Computed values

[DFT-r2SCAN] Ta2NbMo2 [C2/m]: interband ε_2 at 3 eV = 22, interband ε_2 at 5 eV = 19
[DFT-r2SCAN] Ru5PdAl6 [Immm]: interband ε_2 at 0.5 eV = 69, interband ε_2 at 0.75 eV = 23, interband ε_2 at 1 eV = 13, interband ε_2 at 1.25 eV = 8.1, interband ε_2 at 1.5 eV = 6.1, interband ε_2 at 2 eV = 7.2
[DFT-r2SCAN] Cu2PtGa [P4/mmm]: interband ε_2 at 0.5 eV = 32, interband ε_2 at 0.75 eV = 43, interband ε_2 at 1 eV = 32, interband ε_2 at 1.25 eV = 20, interband ε_2 at 1.5 eV = 15, interband ε_2 at 2 eV = 13
[r2SCAN+rVV10] CoAuTe4 [C2/m]: interband ε_2 at 0.5 eV = 38, interband ε_2 at 0.75 eV = 44, interband ε_2 at 1 eV = 48, interband ε_2 at 1.25 eV = 50, interband ε_2 at 1.5 eV = 34, interband ε_2 at 2 eV = 25
[DFT-r2SCAN] CaScRh [P4/nmm]: interband ε_2 at 0.5 eV = 43, interband ε_2 at 0.75 eV = 33, interband ε_2 at 1 eV = 43, interband ε_2 at 1.25 eV = 39, interband ε_2 at 1.5 eV = 21, interband ε_2 at 2 eV = 8.4
[DFT-r2SCAN] Sr2Au4Al3Ge [P-4m2]: interband ε_2 at 0.5 eV = 60, interband ε_2 at 0.75 eV = 75, interband ε_2 at 1 eV = 47, interband ε_2 at 1.25 eV = 35, interband ε_2 at 1.5 eV = 25, interband ε_2 at 2 eV = 14
[DFT-r2SCAN] Ta2FeCo [Amm2]: interband ε_2 at 0.5 eV = 51, interband ε_2 at 0.75 eV = 36, interband ε_2 at 1 eV = 39, interband ε_2 at 1.25 eV = 36, interband ε_2 at 1.5 eV = 33, interband ε_2 at 2 eV = 29
[DFT-r2SCAN] Zr2NbBi [P4/mmm]: interband ε_2 at 0.5 eV = 20, interband ε_2 at 0.75 eV = 31, interband ε_2 at 1 eV = 34, interband ε_2 at 1.25 eV = 31, interband ε_2 at 1.5 eV = 28, interband ε_2 at 2 eV = 25
[DFT-r2SCAN] LiMgPtGe [F-43m]: interband ε_2 at 0.5 eV = 13, interband ε_2 at 0.75 eV = 20, interband ε_2 at 1 eV = 11, interband ε_2 at 1.25 eV = 5.3, interband ε_2 at 1.5 eV = 3.5, interband ε_2 at 2 eV = 2.0
[r2SCAN+rVV10] AuIn6Bi2 [P2/m]: interband ε_2 at 3 eV = 14, interband ε_2 at 5 eV = 3.2
[DFT-r2SCAN] Y3Rh9Sn3Ge2 [P-62m]: interband ε_2 at 0.5 eV = 54, interband ε_2 at 0.75 eV = 43, interband ε_2 at 1 eV = 43, interband ε_2 at 1.25 eV = 37, interband ε_2 at 1.5 eV = 27, interband ε_2 at 2 eV = 20
[r2SCAN+rVV10] La4GaTeS2 [P2/m]: interband ε_2 at 0.5 eV = 32, interband ε_2 at 0.75 eV = 31, interband ε_2 at 1 eV = 22, interband ε_2 at 1.25 eV = 16, interband ε_2 at 1.5 eV = 10, interband ε_2 at 2 eV = 6.9
[r2SCAN+rVV10] Ag3Br4 [I41/amd]: interband ε_2 at 0.5 eV = 2.7, interband ε_2 at 0.75 eV = 2.8, interband ε_2 at 1 eV = 6.7, interband ε_2 at 1.25 eV = 2.9, interband ε_2 at 1.5 eV = 1.5, interband ε_2 at 2 eV = 1.2
[DFT-r2SCAN] Ba2SrYO4 [P2/m]: interband ε_2 at 0.5 eV = 3.1, interband ε_2 at 0.75 eV = 0.73, interband ε_2 at 1 eV = 1.2, interband ε_2 at 1.25 eV = 0.40, interband ε_2 at 1.5 eV = 0.67, interband ε_2 at 2 eV = 0.58
[DFT-r2SCAN] Ni3PdSi4 [P21/m]: interband ε_2 at 0.5 eV = 31, interband ε_2 at 0.75 eV = 19, interband ε_2 at 1 eV = 14, interband ε_2 at 1.25 eV = 13, interband ε_2 at 1.5 eV = 15, interband ε_2 at 2 eV = 19
[DFT-r2SCAN] HfTiAs [I4/mmm]: interband ε_2 at 0.5 eV = 46, interband ε_2 at 0.75 eV = 30, interband ε_2 at 1 eV = 28, interband ε_2 at 1.25 eV = 29, interband ε_2 at 1.5 eV = 26, interband ε_2 at 2 eV = 18